Calculated properties

rev-vdW-DF2 gives an ordered monolayer of the amine C8H19N (R-NH2 → RNH2*, R = octyl) on bare CoSi2(111), ending in a Si-Co-Si trilayer (coverage 5.47 molecules nm⁻², 2 per surface cell) (remark: this kind of calculation missed its lab check; such changes were mostly too negative; not every molecule is bonded to the surface) a change in work function on coating of -2.66 eV.
optB88-vdW on rev-vdW-DF2 geometries predicts that an ordered monolayer of the carboxylic acid C12H24O3 (R-COOH → RCOO* + H*, R = 11-hydroxyundecyl, H* on a surface anion) on bare rutile TiO₂(110) (coverage 3.49 molecules nm⁻², 2 per surface cell) (remark: this kind of calculation missed its lab check; sensitive to the slab's thickness; such changes were mostly too negative) has a change in work function on coating (the step in the vacuum level, with no band bending) of -1.01 eV.
rev-vdW-DF2 predicts that an ordered monolayer of the carboxylic acid C11H5F17O2 (R-COOH → RCOO* + ½ H2, R = 1H,1H,2H,2H-perfluorodecyl) on bare ZrN(100) (2.73 molecules per nm², 2 per cell) (remark: this kind of calculation missed its lab check; such changes were mostly too negative) has a change in work function on coating of 0.70 eV.
rev-vdW-DF2 gives an ordered monolayer of the silanetriol C18H40O3Si (O-H* + R-Si(OH)3 → O-Si(OH)2R* + H2O, R = octadecyl) on Si(111), with one OH on each top Si atom (3.13 molecules per nm², 2 per cell) (remark: this kind of calculation missed its lab check; such changes were mostly too negative; the silanes aren't cross-linked) a change in work function on coating (the step in the vacuum level, with no band bending) of 0.01 eV.
optB88-vdW on rev-vdW-DF2 geometries predicts that an ordered monolayer of the thiol C6H6S (R-SH → RS* + H*, R = phenyl, H* on a surface anion) on bare RuO2(110) (5.1 molecules per nm², 2 per cell) (remark: this kind of calculation missed its lab check; r2SCAN+rVV10's magnetism here may be an artefact; such changes were mostly too negative; noisy by about 0.05 eV; without spin, though the layer may be magnetic) has a change in work function on coating of -2.04 eV.
r2SCAN+rVV10 on rev-vdW-DF2 geometries gives an ordered monolayer of the amine C12H27N (R-NH2 → RNH2*, R = dodecyl) on bare (111)-oriented aluminum surface (coverage 3.63 molecules nm⁻², 1 per surface cell) (remark: this kind of calculation missed its lab check; such changes were mostly too negative; a thicker slab binds a little more weakly) a change in work function on coating of -2.52 eV.
r2SCAN+rVV10 on rev-vdW-DF2 geometries gives an ordered monolayer of the carboxylic acid C5H10O2 (R-COOH → RCOO* + H*, R = butyl, H* on a surface anion) on pristine (100) face of MgO (coverage 3.79 molecules nm⁻², 1 per surface cell) (remark: this kind of calculation missed its lab check; such changes were mostly too negative) a change in work function on coating (the step in the vacuum level, with no band bending) of 0.98 eV.
r2SCAN+rVV10 on rev-vdW-DF2 geometries predicts that an ordered monolayer of the sulfonic acid C8H18O3S (R-SO3H → RSO3* + H*, R = octyl, H* on a surface anion) on bare tetragonal SrTiO3(001), SrO-ended (4.95 molecules per nm², 3 per cell) (remark: this kind of calculation missed its lab check; such changes were mostly too negative) has a change in work function on coating (the step in the vacuum level, with no band bending) of 2.16 eV.
r2SCAN+rVV10 on rev-vdW-DF2 geometries gives an ordered monolayer of the carboxylic acid C11H5F17O2 (R-COOH → RCOO* + ½ H2, R = 1H,1H,2H,2H-perfluorodecyl) on bare W(110) (3.54 molecules per nm², 1 per cell) (remark: this kind of calculation missed its lab check; such changes were mostly too negative; a carboxylate has bent over, and binds through its carbon too) a change in work function on coating of 0.48 eV.
rev-vdW-DF2 gives an ordered monolayer of the amine C12H27N (R-NH2 → RNH2*, R = dodecyl) on bare rutile GeO₂(110) (coverage 3.74 molecules nm⁻², 2 per surface cell) (remark: this kind of calculation missed its lab check; sensitive to the slab's thickness; such changes were mostly too negative) a change in work function on coating (the step in the vacuum level, with no band bending) of -3.23 eV.
optB88-vdW on rev-vdW-DF2 geometries predicts that an ordered monolayer of the silanetriol C8H20O3Si (O-H* + R-Si(OH)3 → O-Si(OH)2R* + H2O, R = octyl) on ZrO₂(1̄11) (monoclinic), hydroxylated, 4.5 bridging OH·nm⁻² (coverage 2.25 molecules nm⁻², 1 per surface cell) (remark: this kind of calculation missed its lab check; such changes were mostly too negative; the silanes aren't cross-linked; protons moved, so the layer isn't quite the equation's product; includes a rearrangement of the surface) has a change in work function on coating (the step in the vacuum level, with no band bending) of -0.62 eV.
r2SCAN+rVV10 on rev-vdW-DF2 geometries gives an ordered monolayer of the carboxylic acid C7H5F9O2 (R-COOH → RCOO* + H*, R = 1H,1H,2H,2H-perfluorohexyl, H* on a surface anion) on bare GaN(10-10) (3.04 molecules per nm², 1 per cell) (remark: this kind of calculation missed its lab check; such changes were mostly too negative) a change in work function on coating (the step in the vacuum level, with no band bending) of 0.08 eV.